Relaxed structures from a DFT study of an O vacancy near the interface of amorphous Al2O3 on β-Ga2O3(-201)

They can include metastable forms and reference structures, such as a clean host or a free molecule. Learned potentials proposed many of the starting structures, and made any amorphous part.

A periodic cell (Al96Ga120O323, charge +1, net moment 1 μB), relaxed in HSE06:
539
Lattice="10.9108 10.5813 0 -10.2616 10.5813 0 0 0 25.3893" pbc="T T T"
Al 0.45 9.931 0.028
Al 0.773 20.51 0.024
Ga -4.624 8.677 0.127
Ga 5.954 8.688 0.109
Ga 3.663 6.653 0.226
Ga 3.987 17.237 0.216
Ga -0.721 2.251 0.349
Ga 1.678 4.228 0.447
Ga -2.44 10.723 0.429
Ga 8.147 10.725 0.417
Ga -0.397 12.824 0.354
Ga 1.994 14.82 0.418
O 3.365 4.85 0.821
O -5.151 6.94 0.776
O 5.436 6.942 0.764
O 3.683 15.434 0.803
O -2.987 9.072 1.029
O 7.591 9.078 1.019
O 0.977 2.66 1.077
O 0.391 5.508 1.071
O -5.834 9.949 1.109
O 4.75 9.957 1.098
O 1.301 13.252 1.064
O 0.704 16.096 1.057
O -2.202 6.129 1.171
O -0.677 11.045 1.172
O 9.908 11.044 1.166
O -6.389 12.483 1.248
O 4.196 12.491 1.235
O -4.067 14.595 1.167
O 6.522 14.595 1.154
O -1.884 16.714 1.163
O 2.602 7.691 1.293
O -0.106 8.491 1.318
O -8.751 10.422 1.319
O 1.836 10.427 1.316
O -3.618 12.013 1.268
O 6.968 12.016 1.254
O 2.925 18.269 1.289
O 0.214 19.071 1.31
O -1.775 3.383 1.418
O -1.46 13.964 1.403
Ga -4.141 5.886 2.014
Ga -3.82 16.471 2.01
Ga -5.931 14.343 2.089
Ga 4.65 14.345 2.074
Ga -1.903 8.025 2.189
Ga -7.383 9.273 2.166
Ga 3.206 9.28 2.163
Ga -8.196 12.18 2.235
Ga 2.389 12.187 2.225
Ga 1.352 17.77 2.246
Ga -1.584 18.611 2.178
Ga 1.031 7.19 2.254
Ga -5.205 11.375 2.425
Ga 5.383 11.377 2.41
Ga -1.215 4.945 2.483
Ga -3 13.483 2.484
Ga 7.586 13.481 2.475
Ga -0.891 15.528 2.469
Ga 0.25 10.11 2.628
Ga 0.573 20.691 2.624
O 4.927 5.318 3.115
O -3.48 7.365 3.145
O 7.105 7.367 3.139
O 3.074 13.797 3.148
O 5.247 15.894 3.108
O 2.75 3.215 3.156
O -0.698 6.716 3.265
O -6.955 10.967 3.305
O 3.632 10.971 3.295
O -4.764 13.107 3.341
O 5.822 13.106 3.329
O -0.376 17.296 3.258
O -2.928 4.636 3.361
O 2.068 6.032 3.434
O -6.306 8.186 3.419
O 4.281 8.189 3.417
O 1.478 8.836 3.414
O -1.341 9.457 3.447
O 9.243 9.455 3.441
O -2.598 15.217 3.361
O 2.389 16.612 3.427
O 1.799 19.413 3.41
O 0.611 1.079 3.48
O -4.138 10.256 3.512
O 6.447 10.258 3.505
O 0.937 11.666 3.475
O -0.071 3.929 3.574
O -1.944 12.349 3.603
O 8.641 12.349 3.6
O 0.251 14.51 3.564
Ga 3.778 6.499 3.957
Ga -4.608 8.536 4.014
Ga 5.98 8.54 4.01
Ga 4.1 17.076 3.953
Ga 1.652 4.36 4.072
Ga 1.974 14.94 4.064
Ga -0.587 2.266 4.151
Ga -2.477 10.686 4.159
Ga 8.109 10.686 4.154
Ga -0.262 12.849 4.151
Ga -0.826 6.879 5.139
Ga -0.5 17.458 5.131
Ga -3.021 4.765 5.211
Ga -7.063 11.099 5.162
Ga 3.523 11.101 5.153
Ga -4.878 13.226 5.2
Ga 5.709 13.226 5.19
Ga -2.695 15.346 5.21
Ga 1.385 8.955 5.254
Ga 1.71 19.533 5.251
O -1.317 5.205 5.728
O 0.855 7.279 5.742
O 3.072 9.432 5.748
O -5.363 11.539 5.721
O 5.224 11.539 5.713
O 7.403 13.661 5.75
O -0.992 15.786 5.728
O 1.179 17.857 5.74
O -7.515 9.429 5.751
O -3.184 13.663 5.756
O 1.504 4.484 5.939
O 3.676 6.602 5.866
O -4.718 8.705 5.899
O 5.871 8.704 5.896
O 4.561 14.417 5.949
O 1.825 15.065 5.931
O 3.998 17.182 5.862
O -0.707 2.387 6.002
O -4.166 5.957 5.956
O -1.968 8.053 5.96
O 0.215 10.164 5.997
O -2.571 10.839 6.001
O 8.019 10.835 5.997
O -8.188 12.29 5.982
O 2.396 12.291 5.974
O -0.386 12.971 6
O -6.025 14.416 5.96
O -3.839 16.535 5.963
O -1.64 18.629 5.96
O 0.543 20.741 5.998
Ga 4.86 5.382 6.948
Ga -6.481 8.351 6.941
Ga 4.106 8.352 6.938
Ga 5.183 15.963 6.94
Ga 0.51 1.134 6.991
Ga 2.687 3.252 6.981
Ga -0.291 4.144 6.991
Ga 1.906 6.234 6.958
Ga -3.528 7.49 6.959
Ga 7.062 7.488 6.959
Ga -1.35 9.591 6.99
Ga 9.24 9.586 6.988
Ga -4.326 10.485 6.979
Ga 6.262 10.484 6.972
Ga 0.832 11.719 6.987
Ga -2.152 12.612 7.02
Ga 8.437 12.61 7.015
Ga 3.011 13.835 6.97
Ga 0.032 14.725 6.989
Ga 2.231 16.813 6.954
O 2.529 7.788 7.949
O 2.854 18.365 7.95
O 0.926 2.907 8.003
O -1.853 3.578 8.009
O 3.112 5.03 7.994
O 0.35 5.667 7.999
O -5.304 7.129 7.976
O 5.283 7.129 7.978
O -3.125 9.235 7.995
O 7.465 9.232 7.992
O -5.869 9.897 7.976
O 4.718 9.897 7.97
O -0.945 11.367 8.013
O 9.647 11.362 8.01
O -3.714 12.033 8.009
O 6.873 12.031 7.998
O 1.247 13.488 7.997
O -1.529 14.159 8.016
O 3.436 15.609 7.986
O 0.676 16.245 8.001
O -2.497 6.429 8.222
O -0.313 8.529 8.228
O -8.713 10.649 8.231
O 1.87 10.652 8.224
O -6.533 12.778 8.227
O 4.054 12.778 8.211
O -4.364 14.907 8.231
O 6.224 14.907 8.215
O -2.172 17.009 8.23
O 0.014 19.107 8.233
Ga -3.004 4.766 8.802
Ga -0.803 6.853 8.791
Ga 1.386 8.967 8.765
Ga -7.015 11.09 8.767
Ga 3.57 11.093 8.751
Ga -4.852 13.232 8.8
Ga 5.736 13.232 8.784
Ga -2.679 15.347 8.811
Ga -0.476 17.431 8.794
Ga 1.715 19.543 8.772
Ga -5.399 7.252 9.841
Ga 5.19 7.253 9.841
Ga 0.812 3.046 9.861
Ga 2.999 5.155 9.86
Ga -3.226 9.364 9.856
Ga 7.366 9.364 9.853
Ga -1.058 11.498 9.867
Ga 9.542 11.491 9.865
Ga 1.126 13.628 9.854
Ga 3.322 15.734 9.853
O 0.326 1.362 10.416
O 2.51 3.476 10.421
O 4.686 5.593 10.447
O -3.714 7.689 10.425
O 6.875 7.69 10.431
O -1.541 9.817 10.423
O 9.053 9.811 10.423
O 0.637 11.947 10.414
O 2.825 14.055 10.404
O 5.01 16.17 10.432
O -0.349 4.237 10.641
O -6.561 8.435 10.623
O 4.028 8.438 10.623
O 1.268 9.094 10.629
O -4.381 10.57 10.631
O 6.211 10.577 10.61
O -7.117 11.219 10.633
O 3.461 11.222 10.616
O 8.389 12.691 10.646
O 1.6 19.669 10.636
O -3.095 4.893 10.672
O 1.843 6.338 10.667
O -0.906 6.991 10.66
O -2.208 12.692 10.668
O -4.946 13.358 10.672
O 5.639 13.358 10.65
O -0.03 14.814 10.652
O -2.774 15.474 10.685
O 2.171 16.915 10.671
O -0.58 17.565 10.667
Ga 2.463 7.882 11.645
Ga -5.931 9.979 11.622
Ga 4.655 9.998 11.602
Ga -8.887 10.864 11.63
Ga 1.689 10.866 11.621
Ga 6.824 12.116 11.638
Ga -1.902 3.661 11.658
Ga 0.271 5.769 11.68
Ga -2.682 6.633 11.709
Ga -0.493 8.74 11.663
Ga -3.77 12.107 11.66
Ga -6.706 12.999 11.675
Ga 3.871 13 11.654
Ga -1.581 14.241 11.675
Ga -4.543 15.117 11.717
Ga 6.04 15.114 11.706
Ga 0.602 16.345 11.685
Ga -2.352 17.215 11.712
Ga 2.799 18.452 11.657
Ga -0.158 19.319 11.665
O 0.127 10.295 12.623
O -8.254 12.396 12.644
O 2.323 12.395 12.63
O 0.46 20.876 12.626
O -4.25 6.072 12.697
O -2.053 8.183 12.659
O -7.69 9.615 12.67
O 2.887 9.618 12.658
O -5.507 11.771 12.734
O 5.073 11.77 12.704
O 7.273 13.889 12.741
O 4.465 14.545 12.658
O -6.109 14.551 12.691
O -3.926 16.664 12.712
O -1.722 18.761 12.667
O -0.855 2.593 12.845
O -1.452 5.423 12.778
O 0.693 7.542 12.78
O -4.902 8.919 12.847
O 5.696 8.947 12.822
O 7.858 11.045 12.847
O -3.32 13.908 12.778
O -1.133 15.996 12.793
O 1.022 18.12 12.782
O 1.308 4.687 12.859
O 3.463 6.86 12.94
O -2.74 11.04 12.868
O -0.545 13.172 12.868
O 1.632 15.264 12.866
O 3.799 17.431 12.954
Ga 9.56 11.494 13.339
Ga 0.842 3.006 13.39
Ga 2.972 5.167 13.443
Ga 5.161 7.304 13.407
Ga -3.215 9.353 13.412
Ga 7.382 9.367 13.399
Ga -1.034 11.484 13.351
Ga 1.163 13.582 13.388
Ga -5.412 7.269 13.461
Ga 3.305 15.734 13.454
Al -7.76 9.738 14.435
Al 2.802 9.739 14.423
Al -5.559 11.812 14.534
Al 5.008 11.818 14.5
Al 7.234 13.975 14.537
Al -1.421 5.496 14.599
Al 0.579 7.641 14.589
Al -3.345 13.991 14.572
Al -1.09 16.065 14.609
Al 0.908 18.23 14.588
O 4.456 10.182 14.928
O -6.115 10.178 14.959
O -3.941 12.372 15.044
O 6.637 12.351 15.003
O -2.012 3.876 15.091
O 0.217 5.976 15.12
O -8.924 10.841 15.146
O 1.633 10.824 15.145
O -1.698 14.457 15.139
O 0.534 16.567 15.122
O 0.785 2.913 15.221
O 2.178 8.242 15.152
O -1.164 11.55 15.195
O 9.444 11.572 15.183
O 1.08 13.482 15.218
O 6.014 15.118 15.218
O 2.505 18.828 15.154
O 2.913 5.068 15.256
O -2.545 6.675 15.328
O -5.227 7.375 15.305
O 5.336 7.449 15.255
O -3.316 9.494 15.256
O 7.283 9.497 15.251
O -4.495 15.19 15.348
O 3.221 15.633 15.263
O -2.203 17.261 15.345
O -0.579 8.745 15.396
O -6.665 12.928 15.406
O 3.867 12.898 15.357
O -0.24 19.37 15.374
Al -4.129 6.081 15.933
Al -3.815 16.821 15.925
Al -8.355 12.305 16.014
Al 2.204 12.292 16.002
Al 5.546 9.106 16.12
Al 10.575 10.379 16.132
Al -2.925 11.216 16.107
Al 7.663 11.275 16.103
Al -6.152 14.546 16.108
Al 4.402 14.488 16.103
Al -0.905 2.732 16.211
Al -5.001 9.044 16.165
Al -0.054 10.339 16.16
Al -0.582 13.284 16.213
Al 1.409 5.172 16.447
Al -2.097 8.275 16.44
Al 8.507 8.396 16.414
Al 1.707 15.742 16.445
Al 2.352 8.314 16.954
Al 2.674 18.889 16.956
O 0.137 1.376 17.118
O -4.595 10.687 17.093
O 5.979 10.693 17.062
O 0.442 11.941 17.12
O -2.262 12.742 17.118
O 8.318 12.825 17.072
O -0.018 4.163 17.194
O 3.96 9.055 17.238
O -1.852 10.138 17.232
O 8.717 10.199 17.224
O 0.229 14.748 17.172
O -3.83 8.044 17.336
O 6.737 8.019 17.32
O -6.624 9.029 17.252
O 1.829 17.37 17.347
O 2.808 4.219 17.437
O -3.64 5.236 17.396
O 1.537 6.783 17.355
O 1.057 9.454 17.449
O 2.986 14.765 17.423
O 1.386 20.047 17.441
O 2.936 11.613 17.541
O -7.631 11.609 17.552
O -1.255 7.173 17.717
O 5.42 14.104 17.67
O -0.944 17.852 17.676
O -4.951 14.268 17.761
Al -6.162 10.68 17.928
Al 4.423 10.723 17.911
Al 7.306 13.983 18.08
Al -3.266 13.728 18.207
Al -2.158 16.682 18.206
Al -9.168 11.01 18.287
Al 1.411 11.002 18.278
Al -2.359 5.926 18.366
Al 0.348 7.406 18.71
Al 4.129 14.691 18.728
O -1.969 14.947 18.695
Al 0.654 18.023 18.688
Al 3.917 4.147 18.773
Al -2.469 10.986 18.811
Al 8.113 11.135 18.805
Al -0.341 4.099 18.916
Al -0.138 14.742 18.872
O -2.09 4.235 18.954
Al -3.978 8.207 19.114
Al 6.578 8.301 19.109
O -3.649 12.354 19.247
O 6.938 12.5 19.158
O 0.345 16.35 19.537
O 0.13 5.734 19.567
O 2.095 7.906 19.639
O 2.404 18.47 19.63
O 4.196 5.589 19.707
O -3.113 6.756 19.727
O -5.682 8.313 19.709
O 4.89 8.359 19.715
O -3.042 9.546 19.716
O 7.532 9.638 19.677
O -5.923 10.992 19.682
O 4.682 11.031 19.657
O 4.481 16.135 19.666
O -2.845 17.383 19.666
O 0.476 2.86 19.855
O -0.285 8.572 19.93
O -1.153 11.228 19.895
O 9.453 11.27 19.888
O 0.668 13.509 19.854
O 0.028 19.18 19.91
O -9.105 10.748 19.954
O 1.462 10.775 19.951
O -6.761 13.511 19.985
O 3.756 13.518 19.991
Al 3.907 17.739 20.123
Al 3.593 7.189 20.162
Al -5.085 12.594 20.327
Al 5.523 12.649 20.273
Al 1.946 3.057 20.818
Al 1.217 9.116 20.848
Al -6.192 9.675 20.805
Al 4.395 9.735 20.802
Al 2.188 13.664 20.782
Al -0.067 1.27 20.903
Al -1.539 9.565 20.89
Al 9.045 9.614 20.852
Al 0.212 11.852 20.903
Al 1.536 19.682 20.851
O -4.463 14.268 20.975
O 6.105 14.291 20.962
Al 0.317 5.802 21.318
Al 5.332 15.87 21.342
Al 0.603 16.399 21.288
Al -2.3 17.076 21.35
Al 5.027 5.288 21.368
Al -2.613 6.468 21.407
O 1.952 15.252 21.64
O 1.669 4.645 21.668
O -1.356 5.214 21.838
O -6.515 6.85 21.803
O 4.081 6.86 21.834
O -7.692 9.404 21.77
O 2.898 9.433 21.764
O -1.073 15.791 21.786
O -1.945 8 21.934
O -0.004 10.23 21.921
O 1.829 12.427 21.931
O -1.64 18.604 21.887
O 0.325 20.816 21.912
O 1.575 1.817 21.954
O 0.897 7.299 22.013
O -4.889 12.028 22.01
O 5.711 12.047 21.965
O 1.189 17.894 21.991
O -4.198 6.225 22.078
O 6.4 6.243 22.057
O -5.062 9.296 22.089
O 5.532 9.32 22.072
O -1.098 2.197 22.237
O -0.823 12.775 22.233
O -2.462 10.51 22.332
O 8.133 10.531 22.318
Al 6.472 10.647 22.747
O 4.279 4.39 22.771
Al -5.119 7.626 22.834
Al 5.473 7.653 22.826
Al -4.119 10.617 22.766
Al -4.674 13.692 22.786
Al 5.906 13.706 22.76
O 4.585 14.978 22.757
Al -1.712 3.716 22.906
Al -1.408 14.307 22.901
Al 2.941 15.34 23.145
Al 2.638 4.75 23.177
Al -1.025 11.214 23.223
Al 9.578 11.217 23.214
O -3.414 3.68 23.483
O -3.098 14.267 23.502
Al -7.499 9.395 23.562
Al 3.088 9.411 23.56
Al -1.652 18.877 23.641
Al 1.725 1.71 23.681
Al 0.968 7.359 23.743
Al -1.972 8.28 23.681
Al 2.028 12.304 23.654
Al 1.278 17.942 23.724
O -3.683 7.958 23.99
O 6.905 7.971 23.973
O -7.224 11.098 24.106
O 3.352 11.121 24.085
O 2.349 13.991 24.124
O 2.043 3.401 24.152
O 2.193 6.127 24.219
O -0.731 7.029 24.249
O -6.338 8.14 24.187
O 4.261 8.174 24.187
O 2.492 16.705 24.199
O -0.425 17.619 24.22
O 1.514 8.943 24.263
O 1.832 19.519 24.259
O 0.225 1.017 24.355
O -0.858 4.138 24.414
O -1.182 9.715 24.407
O 9.403 9.719 24.392
O 0.54 11.604 24.351
O -5.007 12.981 24.426
O 5.575 12.991 24.403
O -0.541 14.743 24.389
O -4.409 10.48 24.513
O 6.172 10.496 24.494
O -2.018 12.239 24.683
O 8.574 12.245 24.675
Al 4.789 11.549 25.139
Al 7.124 13.444 25.145
Al -5.791 11.534 25.159
Al -3.458 13.443 25.164
Al -1.013 5.646 25.306
Al -0.7 16.243 25.29
